1. tetragonal Y$_4$N$_3$ (100) (I4/mmm, #139), 7.3 Å thick layer: GGA-PBEsol density of states within about 0.2 eV of the Fermi level 0.420 states/eV per atom
2. trigonal Y$_2$CI$_2$ (P-3m1, #164), neutral I monovacancy (V$_\text{I}$), supercell size: 45 atoms, reference: pure elements: PET-OMat-S+D3(BJ) (machine-learned potential) formation energy 2.62 eV
3. BaCa2Au2 (Cmc21), (110) surface, 8.3 Å film: HSE03+SOC (remark: doubtful: it includes the strain energy of another functional's geometry) surface energy 0.60 J/m²
4. tetragonal Sc$_3$AuO (I4/mcm, #140), neutral O monovacancy (V$_\text{O}$), supercell size: 30 atoms, reference: pure elements: MACE-MPA-0 (machine-learned potential) formation energy 6.84 eV